Computed values

Compound, System, Method, Remark, Result
bare Ru(0001) surface, "F atom (bonded to 3 Ru of the surface) of the adsorbed product of the step WF6 → WF5* + F*, at a coverage of 0.99/nm²", r2SCAN ΔSCF on r2SCAN+rVV10 geometries, "its lab check passed, but had no case like this; the product may have lower forms", "F 1s core-level binding energy (CLBE, Fermi-level reference, aligned to one measured peak) 683.12 eV"
a-HfO2/a-InGaZnO4 stack, added F atom (bonded to 2 Hf at 2.04 to 2.11 Å with an angle of 131°; 2.4 Å into the amorphous HfO2 from the interface) at an O vacancy with added 2 F (charge 0; 0.8 Å into the amorphous HfO2 from the interface) in a stack, r2SCAN ΔSCF on HSE06 geometries, atoms' shifts narrowly missed their lab check; one small model of the interface; includes a wider rearrangement of the stack; atoms move off their sites, "F 1s core-electron binding energy (CEBE) relative to Ev of amorphous InGaZnO4, after one-point calibration to experiment 682.79 eV"
"silicon (100) surface (2×1) whose dimers each carry one hydrogen atom and one OH group, with all the groups on the same side of the row", "F atom (in F4S, which has no bond to the surface; bonded to S; one of 2 alike) of reacted SF6 (split into F4S (with no bond to the surface) and 2 × F (on Si)), at a coverage of 0.85/nm²", PBEsol ΔSCF on r2SCAN+rVV10 geometries, "its lab check passed, but had no case like this; other products may be lower; less sure, as electrons probably drifted into a level that the hole pulls down", "F 1s core-level binding energy (CLBE, from the surface's pre-adsorption vacuum level, aligned to one measured peak) 692.50 eV"
bare W(110) surface, "F atom (in F4Mo; bonded to Mo) of reacted MoF6 (split into F4Mo (on W) and 2 × F (on W)), at a coverage of 0.88/nm²", PBEsol ΔSCF on r2SCAN+rVV10 geometries, "its lab check passed, but had no case like this; other products may be lower", "F 1s core-level binding energy (CLBE, Fermi-level reference, aligned to one measured peak) 683.78 eV"
bare Ir(111) surface, "F atom (bonded to Ir of the surface; one of 2 alike) of reacted F2 (split into 2 × F (on Ir)), at a coverage of 0.98/nm²", PBEsol ΔSCF on r2SCAN+rVV10 geometries, "its lab check passed, but had no case like this; other products may be lower", "F 1s core-level binding energy (CLBE, Fermi-level reference, aligned to one measured peak) 681.94 eV"
amorphous HfO2 with 6.7 F per nm², surface F atom (bonded to Hf; level with the surface's top heavy atom), PBEsol ΔSCF on r2SCAN+rVV10 geometries, "its lab check passed, but had no case like this; one small patch, and a learned potential made the glass; the surface is metastable, as it has a lower form", vacuum-referenced F 1s core-level binding energy calibrated against one experimental peak 690.52 eV
Mo(110)-(2×1) with 0.5 ML of O in threefold hollow sites, "F atom (bonded to 3 Mo of the surface) of the adsorbed product of the step WF6 → WF5* + F*, at a coverage of 0.89/nm²", r2SCAN ΔSCF on r2SCAN+rVV10 geometries, "its lab check passed, but had no case like this; the product may have lower forms", "F 1s core-level binding energy (CLBE, Fermi-level reference, aligned to one measured peak) 684.35 eV"
gaseous difluoromethane (CH2F2), "F atom (bonded to C; one of 2 alike), one molecule in free space", r2SCAN ΔSCF on r2SCAN+rVV10 geometries, -, "vacuum-referenced F 1s core-level binding energy calibrated against one experimental peak 693.71 eV; F 1s binding energy shift relative to F bonded to H in gas-phase HF -0.60 eV; F 1s binding-energy shift excluding final-state relaxation, relative to F bound to H in gaseous HF 0.52 eV; screening contribution to the F 1s binding energy shift with respect to F bound to H in gaseous HF -1.12 eV"
bare Cu(111) surface, "F atom (bonded to 2 Cu of the surface) of intact adsorbed IF5, at a coverage of 1.14/nm²", r2SCAN ΔSCF on r2SCAN+rVV10 geometries, "its lab check passed, but had no case like this; partly dissociated, with a bond stretched by over 18%", "F 1s core-level binding energy (CLBE, Fermi-level reference, aligned to one measured peak) 683.00 eV"
amorphous Al2O3 bearing 7.2 OH groups per square nanometer, "F atom (bonded to Mo; accepting an H bond from O; F-Mo 1.89 Å; one of 4 alike) of intact adsorbed MoF6, at a coverage of 0.90/nm²", HSE06 ΔSCF on r2SCAN+rVV10 geometries, "its lab check passed, but had no case like this; one small patch, and a learned potential made the glass; the surface is metastable, as it has a lower form; includes a rearrangement of the slab; at best metastable, as a reacted form is lower; a bond of the surface opens", "F 1s core-level binding energy (CLBE, from the surface's pre-adsorption vacuum level, aligned to one measured peak) 690.13 eV"
"amorphous Si3N4 with NH2 and NH surface densities of 4.3 and 4.3 nm⁻², respectively", "F atom (in C5HF6O2, which has no bond to the surface; bonded to C; one of 6 alike) of reacted hexafluoroacetylacetone (enol) (split into C5HF6O2 (with no bond to the surface) and H (on N)), at a coverage of 0.86/nm²", r2SCAN ΔSCF on r2SCAN+rVV10 geometries, "its lab check passed, but had no case like this; one small patch, and a learned potential made the glass; the surface is metastable, as it has a lower form; other products may be lower", "F 1s core-level binding energy (CLBE, from the surface's pre-adsorption vacuum level, aligned to one measured peak) 692.12 eV"
4H-SiC(0001) surface with each topmost Si atom capped by one H atom, "F atom (in CHF2; bonded to C; one of 2 alike) of reacted CF2 (turned into CHF2 (with H from the slab, on Si)), at a coverage of 1.02/nm²", HSE06 ΔSCF on r2SCAN+rVV10 geometries, other products may be lower, "F 1s core-level binding energy (CLBE, from the surface's pre-adsorption vacuum level, aligned to one measured peak) 691.53 eV"
amorphous SiO2 with 4.1 Si-CH3 per nm², "F atom (bonded to Si of the surface) of reacted hexafluorobutadiene (split into C5H3F5 (with CH3 from the slab, with no bond to the surface) and F (on Si)), coverage 0.69 per nm²", PBEsol ΔSCF on r2SCAN+rVV10 geometries, "its lab check passed, but had no case like this; one small patch, and a learned potential made the glass; other products may be lower", "F 1s core-level binding energy (CLBE, from the surface's pre-adsorption vacuum level, aligned to one measured peak) 692.27 eV"
amorphous Al2O3 on amorphous In3GaZn2O8, added F atom (bonded to 1 Zn at 2.07 Å and 1 In at 2.15 Å with an angle of 86°; 4.2 Å into the amorphous In3GaZn2O8 from the interface) at an O vacancy with added 2 F (charge 0; 6.6 Å into the amorphous In3GaZn2O8 from the interface) in a stack, PBEsol ΔSCF on HSE06 geometries, atoms' shifts narrowly missed their lab check; one small model of the interface; includes a wider rearrangement of the stack, "F 1s core-electron binding energy (CEBE) relative to Ev of amorphous In3GaZn2O8, after one-point calibration to experiment 682.52 eV"
amorphous InGaZnO4 bearing 6.9 OH groups per square nanometer, "F atom (in F6Mo; bonded to Mo, and to In of the surface; one of 2 alike) of reacted MoF6 (turned into F6MoO (with O from the slab, on In and Zn)), at a coverage of 0.86/nm²", HSE06 ΔSCF on r2SCAN+rVV10 geometries, "its lab check passed, but had no case like this; one small patch, and a learned potential made the glass; the surface is metastable, as it has a lower form; other products may be lower", "F 1s core-level binding energy (CLBE, from the surface's pre-adsorption vacuum level, aligned to one measured peak) 689.71 eV"
hydrogen-passivated Si0.5Ge0.5(100)-2×1 surface (one H on each dimer atom), "F atom (in C2H2F3O2; bonded to C; one of 3 alike) of reacted CF3COOH (turned into C2H2F3O2 (with H from the slab, on Si)), at a coverage of 0.82/nm²", r2SCAN ΔSCF on r2SCAN+rVV10 geometries, one random arrangement of the alloy; other products may be lower, "F 1s core-level binding energy (CLBE, from the surface's pre-adsorption vacuum level, aligned to one measured peak) 692.96 eV"
SiO2/4H-SiC(11-20) stack, added F atom (bonded to 1 Si at 1.60 Å; 0.4 Å into the amorphous SiO2 from the interface) at a Si dangling bond (backed by three C) with added F (charge 0; 0.2 Å into the 4H-SiC from the interface) in a stack, PBEsol ΔSCF on HSE06 geometries, atoms' shifts narrowly missed their lab check; one small model of the interface, binding-energy separation between the F 1s core level and the 4H-SiC VBM (calibrated with one measured line) 684.95 eV
"AlN(0001), with NH2 on three in four of the top Al atoms and NH3 on the rest", "F atom (no bond to the surface; accepting 3 H bonds from N) of reacted hexafluorobutadiene (split into C4HF5 (with H from the slab, on N) and F (with no bond to the surface)), coverage 1.00 per nm²", HSE06 ΔSCF on r2SCAN+rVV10 geometries, "its lab check passed, but had no case like this; the slab has an unscreened polarization field; the slab's own field lowers the top's lines by roughly 0.55 eV against the substrate's; other products may be lower", "F 1s core-level binding energy (CLBE, from the surface's pre-adsorption vacuum level, aligned to one measured peak) 686.15 eV"
gaseous trifluoromethane (CHF3), "F atom (bonded to C; one of 3 alike), one molecule in free space", PBEsol ΔSCF on r2SCAN+rVV10 geometries, -, vacuum-referenced F 1s core-level binding energy calibrated against one experimental peak 694.55 eV; F 1s binding energy shift relative to F bonded to H in gas-phase HF 0.24 eV
a-Al2O3/a-InGaZnO4 stack, added F atom (bonded to 1 Al at 1.73 Å and 1 In at 2.30 Å with an angle of 117°; 2.3 Å into the amorphous Al2O3 from the interface) at an O vacancy with added F (charge +1; 2.3 Å into the amorphous Al2O3 from the interface) in a stack, PBEsol ΔSCF on HSE06 geometries, atoms' shifts narrowly missed their lab check; one small model of the interface, "F 1s core-electron binding energy (CEBE) relative to Ev of amorphous InGaZnO4, after one-point calibration to experiment 684.27 eV"
bare RuAl(110) surface, "F atom (bonded to Al and Ru of the surface) of reacted ClF3 (split into Cl (on Al and Ru), F (on Al and Ru) and 2 × F (on Al)), at a coverage of 1.00/nm²", RPBE ΔSCF on r2SCAN+rVV10 geometries, "its lab check passed, but had no case like this; other products may be lower", "F 1s core-level binding energy (CLBE, Fermi-level reference, aligned to one measured peak) 684.13 eV"
bare NiAl(110), "F atom (bonded to C; one of 3 alike) of intact adsorbed CF3COOH, coverage 1.08 per nm²", RPBE ΔSCF on r2SCAN+rVV10 geometries, "its lab check passed, but had no case like this", "F 1s core-level binding energy (CLBE, Fermi-level reference, aligned to one measured peak) 687.43 eV"
bare (001) surface of C54-TiSi2, "F atom (bonded to B) of intact adsorbed BF3, at a coverage of 0.64/nm²", r2SCAN ΔSCF on r2SCAN+rVV10 geometries, "its lab check passed, but had no case like this; the thin slab distorts; the surface is metastable, as it has a lower form", "F 1s core-level binding energy (CLBE, Fermi-level reference, aligned to one measured peak) 686.17 eV"
"hydroxylated MgO(111), with 13.1 bridging OH per nm²", "F atom (bonded to 3 Mg of the surface; accepting an H bond from O) of reacted HF (split into F (on Mg) and H2O (with OH from the slab, with no bond to the surface)), coverage 1.09 per nm²", PBEsol ΔSCF on r2SCAN+rVV10 geometries, "its lab check passed, but had no case like this; other products may be lower", "F 1s core-level binding energy (CLBE, from the surface's pre-adsorption vacuum level, aligned to one measured peak) 688.17 eV"
bare InP(110) surface, "F atom (bonded to P of the surface) of reacted XeF2 (split into Xe (with no bond to the surface), F (on P) and F (on In)), at a coverage of 0.68/nm²", HSE06 ΔSCF on r2SCAN+rVV10 geometries, "its lab check passed, but had no case like this; other products may be lower", "F 1s core-level binding energy (CLBE, from the surface's pre-adsorption vacuum level, aligned to one measured peak) 690.68 eV"
"bare CoSi2(111), ending in a Si-Co-Si trilayer", "F atom (bonded to Si of the surface) of reacted SiF4 (split into F3Si (on Co) and F (on Si)), coverage 0.91 per nm²", RPBE ΔSCF on r2SCAN+rVV10 geometries, "its lab check passed, but had no case like this; other products may be lower", "F 1s core-level binding energy (CLBE, Fermi-level reference, aligned to one measured peak) 684.38 eV"
"(0001) face of wurtzite-structure ZnO after hydroxylation, carrying 5.6 OH bridges per nm²", "F atom (in F5W; bonded to W; one of 4 alike) of the adsorbed product of the step O-H* + WF6 → O-WF5* + HF, at a coverage of 0.92/nm²", r2SCAN ΔSCF on r2SCAN+rVV10 geometries, "its lab check passed, but had no case like this; the slab has an unscreened polarization field; the slab's own field lowers the top's lines by roughly 0.2 eV against the substrate's; the product may have lower forms; less sure, as electrons probably drifted into a level that the hole pulls down", "F 1s core-level binding energy (CLBE, from the surface's pre-adsorption vacuum level, aligned to one measured peak) 687.31 eV"